Formula & Symmetry & System & Theory & Remark & Result \\
\hline
ZrPt2Se4Te2 & Cm & sheet, 2 layers & LDA & doubtful & work function 5.05 eV \\
Mg-Ti compound MgTi & P4/nmm & (101) slab, 16.4 Å film & r2SCAN+rVV10 & - & surface energy 1.61 J/m2 \\
CaFAt & P4/nmm & 2D sheet, 1 layer & rVV10 & - & formation energy -2.80 eV/atom \\
Al4PAs2Sb & I-4 & - & PBEsol & - & hole mass (harmonic mean over directions) 0.245 m_e \\
CdHgOSe & Pca21 & (100) surface, 6.7 Å film & LDA & - & electron affinity 5.08 eV \\
TaW3S5Te3 & Pm & phosphorus at the sulfur position (site 2 of 5), 1 in 10 & r2SCAN-L & - & density of states within about 0.4 eV of the Fermi level 0.380 states/eV per atom \\
Sr3CoC3N3 & P63/m & iron at the cobalt position, 1 in 4 & LDA & - & net spin moment of the cell 0.925 μB; largest spin moment on one atom 0.064 μB \\
Ag-Zn-Ga compound Ag2Zn3Ga2 & C2/m & (001) slab, 6.5 Å film & r²SCAN & - & density of states within about 0.2 eV of the Fermi level 0.302 states/eV per atom \\
Sn5BiSe6 (tin bismuth selenide) & C2/m & - & r2SCAN+SOC & - & density of states within about 0.4 eV of the Fermi level 0.243 states/eV per atom \\
LaYO2Te & I4mm & - & B3PW91 & - & volume 20.8 Å³/atom \\
CdSnBi2 & I-42d & - & PET-MAD-S 1.6 (machine-learned potential) & - & bulk modulus 38 GPa \\
YWN3 & C2/c & (001) surface, 5.8 Å film & HSE06 & - & ionization potential 5.92 eV \\